Computed values

According to rev-vdW-DF2, O-precovered Ru(0001) (13.8 O per nm²) with adsorbed NH₂ (supercell area of 1.02 nm²) (remark: this method missed its lab check on clean surfaces; the layer rearranges into a higher form than its reference, and a lower one may exist) has a formation energy w.r.t. NH₃(g) + H₂(g) of 0.39 eV and a shift in adsorption energy vs. the clean surface (positive if weaker) of 1.14 eV. At the HSE06 (relaxed in HSE06) level, interstitial O in amorphous In-Zn oxide (In:Zn = 1:1) (at a site where it rests at charge 0 as a peroxide ion, with O bonded to Zn at 1.96 Å, Zn at 2.09 Å, and O bonded to Zn at 2.06 Å, In at 2.13 Å, Fermi level at the conduction band minimum, against ½O2) (remark: a learned potential made the glass; not checked against measurements, and a related check on crystals missed; one site in one model) shows a defect formation energy E^f[X^q] for q = 0 of 0.91 eV, a defect formation energy E^f[X^q] for q = -1 of 0.80 eV and a defect formation energy E^f[X^q] for q = -2 of -0.10 eV. At the rev-vdW-DF2 level, NH2 adsorbed on Ir(211) precovered with 1.6 (Cp) per nm² (1.82 nm² cell) (remark: this method missed its lab check on clean surfaces) shows a formation energy w.r.t. NH₃(g) + H₂(g) of -1.11 eV. At the HISS level, C on Si's site near the interface of nitrided SiO2 on the polar faces of 4H-SiC (0.9 Å into the amorphous SiO2 from interface 2, the C face, (000-1), of 4H-SiC against nitrided SiO2, at a site bonded to 1 C + 3 O, Fermi level at the VBM of 4H-SiC, against graphite and Si) (remark: one site in one model; includes a wider rearrangement of the stack; not converged with the cell's size; not checked against measurements) shows an E^f (q = +2) of 5.12 eV. At the HSE06 level, F on O's site in amorphous In-Ga-Zn oxide (In:Ga:Zn = 1:3:2) (at an O site originally bonded to Ga at 1.85 Å, Ga at 1.87 Å, Ga at 1.89 Å, Fermi level at the conduction band minimum, against ½F2 and ½O2) (remark: a learned potential made the glass; not checked against measurements; one site in one model) shows a defect formation energy E^f[X^q] for q = +1 of 0.68 eV. At the RPBE//rev-vdW-DF2 level, cyclo-CCCH₂CHCCHCHCH_ads at the Rh(100) surface (remark: the same calculation in rev-vdW-DF2 missed its lab check) shows a formation energy w.r.t. CH₄(g) + H₂(g) of 10.46 eV. At the HSE06 level, a V_O defect in the vicinity of the interface between Al₂O₃ and the In-terminated (001) surface of InP (5.8 Å into the amorphous Al2O3 from interface 2, the lower cation-terminated (001) face of InP against Al2O3, at a site bonded to 3 Al, Fermi level at the VBM of InP, against O2 molecules) (remark: one site in one model; a nearby site is lower; a lower state of another sort isn't counted; not converged with the cell's size; a lower structure may be missing; not checked against measurements) shows an E^f (q = +2) of 4.09 eV. At the HISS level, Cl interstitial near the SiO₂/Si₃N₄ interface (z = 2.5 Å into a-SiO₂ (z = 0 at interface 2), nearest bonded atoms 1 N at q = +1 and 1 Si at q = -1, ε_F = ε_VBM of a-Si₃N₄, μ set by molecular Cl₂) (remark: one site in one model; not checked against measurements) shows an E^f (q = 0) of 2.09 eV and an E^f (q = -1) of 3.85 eV. According to RPBE//rev-vdW-DF2, Ti(N(CH3)2)3Cp adsorbed on Si-terminated C54-TiSi2(111) precovered with 8.8 Cl per nm² (supercell area of 1.82 nm²) (remark: the same calculation in rev-vdW-DF2 missed its lab check on clean surfaces; may include a further rebuilding of the surface) has an E_form vs. Ti(N(CH₃)₂)3Cp(g) of 0.37 eV. According to rev-vdW-DF2, HCO adsorbed on η2-CuAl(001) terminated by Al and Cu (axes b < c < a) (remark: this method missed its lab check) has a formation energy referenced to gas-phase CH₄, H₂O and H₂ of 1.05 eV.